DFT (PBEsol) run on B3 aluminum phosphide(110), 17.5 Å film (remark: doubtful: it includes the strain energy of another functional's geometry) finished: surface formation energy = 1.0 J/m²
DFT (PBE) run on SnPb₂SeTe₂(101̄0) (No. 164), 11.8 Å film finished: surface formation energy = 0.3 J/m²
r2SCAN+rVV10 run on TiMoN (I41md), (110) surface, 7.4 Å film (remark: doubtful: it includes the strain energy of another functional's geometry) finished: surface formation energy = 3.2 J/m²
DFT (PBEsol) run on CoNiCu (I4mm), (110) surface, 8.7 Å film finished: surface formation energy = 2.5 J/m²
DFT (PBEsol) run on IrRuO₄(100) (No. 113), 4.5 Å film finished: surface formation energy = 1.9 J/m²
DFT (PBE) run on B₂NP(112̄0) (No. 156), 7.2 Å film (remark: doubtful: it includes the strain energy of another functional's geometry) finished: surface formation energy = -0.1 J/m²
MACE-MPA-0+D3(BJ) (machine-learned potential) run on β-TaNO(001) (No. 14), 10.3 Å film finished: surface formation energy = 1.9 J/m²
DFT (PBE) run on zinc-blende InP (F-43m), (110) surface, 10.4 Å film (remark: doubtful: it includes the strain energy of another functional's geometry) finished: surface formation energy = 0.6 J/m² [expt.: surface energy = 0.86 J/m² ((110) face, fracture surface energy)]
MACE-MPA-0 (machine-learned potential) run on NiCoFe₂(100) (No. 119), 5.2 Å film finished: surface formation energy = 2.3 J/m²
DFT (LDA) run on 2H delafossite copper gallium oxide(101̄0), 12.7 Å film finished: surface formation energy = 1.0 J/m²
DFT (r2SCAN) run on AlBAs₂(112̄0) (No. 160), 9.3 Å film (remark: doubtful: it includes the strain energy of another functional's geometry) finished: surface formation energy = 0.7 J/m²
MACE-MPA-0 (machine-learned potential) run on ZrHfC₂(112̄0) (No. 187), 8.3 Å film finished: surface formation energy = 3.0 J/m²